Crystal & Symmetry & Functional & Result \\
\hline
Au₂PdGa & P4/mmm & r²SCAN & electrons per atom (filled shells, Ga 4p) 2.2; band centre from the Fermi level (filled shells, Ga 4p) -4.64 eV \\
Y2CS & R3m & HSE & calculated least direct gap 1.07 eV; calculated band gap with spin-orbit coupling 1.07 eV \\
Co₃Ni & Pm-3m & r²SCAN & magnetisation 1.71 T; spin polarisation at Fermi level -67 % \\
CrNi2Si3 & Pmc21 & r²SCAN & plasma frequency 3.35 eV; rms Fermi velocity 4.70 ×10⁵ m/s; resistivity times mean free path 21.6 ×10⁻¹⁶ Ω m²; lowest plasma frequency 1.82 eV; highest plasma frequency 3.96 eV; resistivity times mean free path along best axis 14.9 ×10⁻¹⁶ Ω m² \\
La₂Pd₃CuSi₄ & P-4m2 & r²SCAN & permittivity at 633 nm (ε1) -1.3; permittivity at 633 nm (ε2) 14 \\
Fe₃Co₃Ni₂ & Immm & r²SCAN & mean Bader basin volume (Fe) 10.7 Å³; mean Bader basin volume (Co) 11.6 Å³; mean Bader basin volume (Ni) 11.4 Å³ \\
KPaWO6 & Imma & r2SCAN+SOC & r2SCAN gap with the coupling 2.26 eV \\
Y₁₂Fe₂In₃ & I4/mmm & r²SCAN & electrons per atom (filled shells, Y 4d) 2.0; band centre from the Fermi level (filled shells, Y 4d) -1.38 eV; electrons per atom (filled shells, Fe 3d) 6.8; band centre from the Fermi level (filled shells, Fe 3d) -2.35 eV; electrons per atom (filled shells, In 5s) 1.2; band centre from the Fermi level (filled shells, In 5s) -5.73 eV \\
NH4(HBr)Br & Imm2 & r2SCAN+rVV10 shifted to the HSE06 gap & onset of direct absorption at 1 per μm 5.76 eV; calculated onset above band gap 0.05 eV; onset of direct absorption at 10 per μm 6.19 eV; direct absorption at 589 nm 0.00 per μm; efficiency of an ideal solar cell 0.5 μm thick by direct absorption 0.0 % \\
NbCoAu & Cmcm & r²SCAN & states at the Fermi level per eV per atom of its element (Nb 4d) 0.80; states at the Fermi level per eV per atom of its element (Co 3d) 0.44; states at the Fermi level per eV per atom of its element (Au 5d) 0.073 \\
La₃Co₂Al₃ & C2/m & r²SCAN & mean Bader charge (La) 1.13 e; mean Bader charge (Co) -1.76 e; mean Bader charge (Al) 0.04 e \\
Sr2YCu2NiO7 & Ima2 & r2SCAN+U shifted to the HSE06 gap & refractive index at long wavelengths 2.41; electronic permittivity 5.83; refractive index at 589 nm 2.89; birefringence at long wavelengths 0.008; birefringence at 589 nm 0.009; onset of direct absorption at 1 per μm 2.35 eV \\